Calculated properties

Q: What does PBEsol give for W substituting for Cu in L10 AuCu (space group P4/mmm) (1 in 16)?
A: The DOS within ~0.4 eV of EF is 0.382 states/eV per atom.

Task: estimate the PBEsol result for silver substituting for nickel (Ag_Ni) in tetragonal MnPdNiAu (space group I-4m2) (site fraction 1/8).
Answer: DOS within ~0.4 eV of EF 0.858 states/eV per atom, electron spin polarization in an energy window around EF -0.70 % and max. atomic spin moment ms 3.800 μB

Q: What does vdW-DF2 give for a neutral Mg-on-Hg antisite (site 2 of 2) in MgCdHgTe3 (space group P-4m2) (24-atom cell, from the pure elements) (remark: doubtful: it includes the strain energy of another functional's geometry)?
A: The formation enthalpy is -1.95 eV.

Q: What does r2SCAN give for cubic BaSi2?
A: The lattice parameter a is 6.740 Å.
Experimentally, it has a = 6.715 Å (cubic SrSi2 type, metastable phase).

Task: estimate the PBEsol result for BaSrBi2NiTe2O12 (space group R3).
Answer: volume per atom 13.1 Å³ per atom

Task: estimate the PBEsol result for trigonal V2W3CN4 (space group P3m1).
Answer: DOS within ~0.4 eV of EF 0.376 states/eV per atom

Q: What does r2SCAN give for Fe substituting for Cd in zinc-blende CdTe (space group F-43m) (1 in 16)?
A: The substitution energy E_sub is 1.49 eV.

Task: estimate the PBEsol result for tetragonal HfMoNb (space group P4/nmm).
Answer: volume per atom 17.8 Å³ per atom

Task: estimate the PET-MAD-S 1.6 (machine-learned potential) result for TaW4Mo5 (space group P4/mmm).
Answer: B0 212 GPa

Q: What does r2SCAN give for Ti5Al2C3 MAX phase?
A: The DOS within ~0.4 eV of EF is 0.327 states/eV per atom.

Task: estimate the optB88-vdW result for arsenic substituting for germanium (As_Ge) in tetragonal Ni5SnGe (space group P4/mmm) (site fraction 1/4) (remark: doubtful: the average over energy may be far from the value at the Fermi level itself, and can even change the other way).
Answer: DOS within ~0.4 eV of EF 0.425 states/eV per atom

Task: estimate the PBEsol result for the (001) surface of Gd2S3-type Y2O3 (space group Pnma) (12.8 Å film).
Answer: electron affinity χ 1.57 eV
Experimentally, Y2O3 (Ia-3) has an electron affinity of 1.84 eV.

Q: What does r2SCAN+D3(BJ) give for a (11-20) slab of rhombohedral Nb3PdS6 (space group R-3) (d_slab = 11.6 Å)?
A: The DOS within ~0.2 eV of EF is 0.378 states/eV per atom.

Q: What does HSE06 give for tetragonal TiTa4Nb5 (space group P4/mmm)?
A: The calculated band gap Eg is 0.00 eV.

Task: estimate the r2SCAN result for a neutral Hf vacancy (11-fold site) in Hf2Ge (space group P-62m) (27-atom cell, Ge-rich).
Answer: formation enthalpy 2.64 eV

Q: What does optPBE-vdW give for lead substituting for silver (Pb_Ag) (next to 6 Al and 3 Y) in trigonal YAgAl (space group P31m) (site fraction 1/9) (remark: doubtful: it includes the strain energy of another functional's geometry)?
A: The substitution energy E_sub is 0.89 eV.

Q: What does PBEsol give for monoclinic Ca2MgTl4Al2 (space group C2/m)?
A: The R at 589 nm is 70.72 %, the n(589 nm) is 2.487, the optical constant k at λ = 589 nm is 4.671, the n(193 nm) is 0.369 and the optical constant k at λ = 193 nm is 1.779.

Q: What does r2SCAN give for neutral nickel on the vanadium site (Ni_V) in cubic VNi3Se4 (space group P-43m) (32-atom cell, μi = μi(pure element))?
A: The formation enthalpy is 1.78 eV.

Task: estimate the PBEsol result for the (110) surface of MgIr2In (space group Fm-3m) (6.7 Å film).
Answer: E_vac − EF 4.71 eV

Q: What does r2SCAN give for a (101) slab of tetragonal Ti4Ru5Ge (space group P4/mmm) (d_slab = 6.0 Å)?
A: The DOS within ~0.2 eV of EF is 0.480 states/eV per atom.

Q: What does PBEsol give for rhombohedral InGa4PSb4 (space group R3m) (remark: without LO-TO splitting)?
A: The highest phonon wavenumber at q = 0 (without LO–TO splitting) is 308 cm^-1.

Task: estimate the LDA+U result for orthorhombic La7NdRh2Ag6 (space group Fmm2).
Answer: net magnetic moment μ 0.26 Bohr magnetons per atom

Task: estimate the PBEsol result for monoclinic SrTiF5 (space group C2/c).
Answer: max. atomic spin moment ms 0.734 μB

Q: What does PBEsol give for monoclinic TiVWFe7Co2 (space group Cm)?
A: The volume per atom is 11.1 Å³ per atom.